Calculated properties

r2SCAN+rVV10 run on orthorhombic (Pca2_1) ZrO2(001) ferroelectric capacitor with V(110) electrodes at zero bias, 8 cation planes thick, bcc V strained to fit the film, abrupt single-domain model, polarization counted from cubic fluorite, planes counted from the interface that the polarization points away from (remark: not checked against measurements) finished: N(EF) in cation plane 7 = 0.056 per eV per cation, N(EF) in cation plane 8 = 0.29 per eV per cation
r2SCAN+rVV10 run on orthorhombic (Pca2_1) ZrO2(001) ferroelectric capacitor with Ta(110) electrodes at zero bias, 8 cation planes thick, bcc Ta strained to fit the film, abrupt single-domain model, polarization counted from cubic fluorite, planes counted from the interface that the polarization points away from (remark: not checked against measurements) finished: N(EF) in cation plane 7 = 0.011 per eV per cation, N(EF) in cation plane 8 = 0.20 per eV per cation
r2SCAN+rVV10 run on wurtzite Al0.75Sc0.25N(0001) film sandwiched between two Cu(111) electrodes under short-circuit boundary conditions, fcc copper constrained to the film's in-plane cell, ordered alloy 8 cationic layers thick with minority cations along zigzag chains, one domain, sharp interfaces, polarization directed away from the electrode next to the first layer (remark: not checked against measurements) finished: N(EF) in cation plane 7 = 0.0076 per eV per cation, N(EF) in cation plane 8 = 0.034 per eV per cation
r2SCAN+rVV10 run on (001)-oriented polar orthorhombic HfO2 (space group Pca2_1) between short-circuited vanadium-terminated VN(111) electrodes, single-domain film with 8 cation layers, abrupt contacts to rock-salt VN strained to the film's lattice, zero of polarization at cubic fluorite, first layer at the contact that the polarization points away from (remark: not checked against measurements) finished: N(EF) in cation plane 7 = 0.0086 per eV per cation, N(EF) in cation plane 8 = 0.16 per eV per cation
r2SCAN+rVV10 run on TaC/AlN/TaC stack in short circuit ((0001)-oriented wurtzite film, C-terminated (111) electrodes), 8 cation layers thick, TaC (NaCl structure) strained to the film's in-plane lattice, single-domain state, abrupt interfaces, layer 1 on the negative bound-charge side (remark: not checked against measurements) finished: N(EF) in cation plane 7 = 0.00054 per eV per cation, N(EF) in cation plane 8 = 0.0037 per eV per cation
r2SCAN+rVV10 run on a shorted capacitor of polar (Pca21) Hf0.5Zr0.5O2 (001) between W(110) electrodes, 8 cation planes thick, ordered alloy, bcc W strained to fit the film, abrupt single-domain model, polarization counted from cubic fluorite, with Y in place of all the outermost cations and 1/2 O removed for each outermost cation at its top interface, polarized toward the top interface, planes counted from the interface that the polarization points away from (remark: not checked against measurements) finished: N(EF) in cation plane 7 = 0.012 per eV per cation, N(EF) in cation plane 8 = 0.22 per eV per cation
r2SCAN+rVV10 run on MoSi2(110)/w-AlN(0001)/MoSi2(110) heterostructure under short-circuit boundary conditions, 8 cation planes thick, tetragonal MoSi2 strained to fit the film, abrupt single-domain model, polarized from bottom to top, with one N moved from the film's outermost layer into the electrode at the top interface, one per 75 Å², neutral cell, planes counted from the interface that the polarization points away from (remark: not checked against measurements; an electrode reconstructed) finished: N(EF) in cation plane 7 = 0.0038 per eV per cation, N(EF) in cation plane 8 = 0.022 per eV per cation
r2SCAN+rVV10 run on HfN/Al0.67Sc0.33N/HfN stack in short circuit ((0001)-oriented wurtzite film, N-terminated (111) electrodes), HfN in the rock-salt structure constrained to the film's in-plane cell, ordered alloy 8 cationic layers thick with minority cations along zigzag chains, one domain, sharp interfaces, polarization directed away from the electrode next to the first layer (remark: not checked against measurements; an electrode reconstructed) finished: N(EF) in cation plane 7 = 0.00019 per eV per cation, N(EF) in cation plane 8 = 0.00085 per eV per cation
r2SCAN+rVV10 run on orthorhombic (Pca2_1) Hf0.5Zr0.5O2(001) ferroelectric capacitor with Mo(110) electrodes at zero bias, 8 cation planes thick, ordered alloy, bcc Mo strained to fit the film, abrupt single-domain model, polarization counted from cubic fluorite, with 1 O added for each outermost cation at its top interface, polarized toward the top interface, planes counted from the interface that the polarization points away from (remark: not checked against measurements) finished: N(EF) in cation plane 7 = 0.0031 per eV per cation, N(EF) in cation plane 8 = 0.042 per eV per cation
r2SCAN+rVV10 run on short-circuited capacitor of tetragonal P4mm BaTiO3(001) with TiC(001) electrodes, 17 cation planes thick, ending in BaO, rock-salt TiC strained to fit the film, abrupt single-domain model, planes counted from the interface that the polarization points away from (remark: not checked against measurements; the electrode is strained by up to 8.2%) finished: N(EF) in cation plane 7 = 0.00073 per eV per cation, N(EF) in cation plane 8 = 0.038 per eV per cation, N(EF) in cation plane 9 = 0.00038 per eV per cation, N(EF) in cation plane 10 = 0.020 per eV per cation, N(EF) in cation plane 11 = 0.00019 per eV per cation, N(EF) in cation plane 12 = 0.0090 per eV per cation
r2SCAN+rVV10 run on TiN/Al0.67Sc0.33N/TiN stack in short circuit ((0001)-oriented wurtzite film, Ti-terminated (111) electrodes), 8 cation planes thick, ordered alloy with zigzag chains of the rarer cation, rock-salt TiN strained to fit the film, abrupt single-domain model, with 2/3 N added for each outermost cation at its top interface, polarized away from the top interface, planes counted from the interface that the polarization points away from (remark: not checked against measurements; the electrode is strained by up to 5.6%; an electrode reconstructed) finished: N(EF) in cation plane 7 = 0.011 per eV per cation, N(EF) in cation plane 8 = 0.042 per eV per cation
r2SCAN+rVV10 run on a shorted capacitor of wurtzite ZnO (0001) between Ta-ended TaN(111) electrodes, 8 cation planes thick, rock-salt TaN strained to fit the film, single domain, planes counted from the interface that the polarization points away from (remark: not checked against measurements; an interface reacted) finished: N(EF) in cation plane 7 = 0.045 per eV per cation, N(EF) in cation plane 8 = 0.16 per eV per cation
r2SCAN+rVV10 run on TiC/AlN/TiC stack in short circuit ((0001)-oriented wurtzite film, C-terminated (111) electrodes), 8 cation layers thick, TiC (NaCl structure) strained to the film's in-plane lattice, single-domain state, abrupt interfaces, layer 1 on the negative bound-charge side (remark: not checked against measurements) finished: N(EF) in cation plane 7 = 0.0011 per eV per cation, N(EF) in cation plane 8 = 0.014 per eV per cation
r2SCAN+rVV10 run on wurtzite Al0.67Sc0.33N(0001) film sandwiched between two Al(111) electrodes under short-circuit boundary conditions, 8 cation planes thick, ordered alloy with zigzag chains of the rarer cation, fcc Al strained to fit the film, abrupt single-domain model, with 1/3 H added for each outermost cation at its top interface, polarized toward the top interface, planes counted from the interface that the polarization points away from (remark: not checked against measurements; an electrode reconstructed) finished: N(EF) in cation plane 7 = 0.0045 per eV per cation, N(EF) in cation plane 8 = 0.048 per eV per cation
r2SCAN+rVV10 run on a shorted capacitor of tetragonal (P4mm) PbTiO3 (001) between RuO2-ended SrRuO3(001) electrodes, 17 cation planes thick, ending in PbO, at -1% biaxial strain, cubic perovskite SrRuO3 strained to fit the film, abrupt single-domain model, planes counted from the interface that the polarization points away from (remark: not checked against measurements) finished: N(EF) in cation plane 7 = 4.7e-07 per eV per cation, N(EF) in cation plane 8 = 5.7e-07 per eV per cation, N(EF) in cation plane 9 = 1.5e-07 per eV per cation, N(EF) in cation plane 10 = 1.5e-06 per eV per cation, N(EF) in cation plane 11 = 1.7e-06 per eV per cation, N(EF) in cation plane 12 = 4.2e-05 per eV per cation
r2SCAN+rVV10 run on orthorhombic (Pca2_1) Hf0.5Zr0.5O2(001) ferroelectric capacitor with Ru(0001) electrodes at zero bias, 8 cation planes thick, ordered alloy, hcp Ru strained to fit the film, abrupt single-domain model, polarization counted from cubic fluorite, polarized from bottom to top, with one O vacancy in the outermost layer at the bottom interface, one per 79 Å², neutral cell, planes counted from the interface that the polarization points away from (remark: not checked against measurements; the electrode is strained by up to 5.9%) finished: N(EF) in cation plane 7 = 0.0063 per eV per cation, N(EF) in cation plane 8 = 0.15 per eV per cation